{"formula": "Ta₃V₄", "sg": "#139", "xc": "DFT (PBEsol)", "theoretical band-gap energy [eV]": 0.0}
{"formula": "Fe₂B", "sg": "#140", "xc": "WC", "net magnetization [Bohr magnetons per atom]": 1.1, "measured": "saturation moment per atom = 1.27 μB (extrapolated to 0 K)"}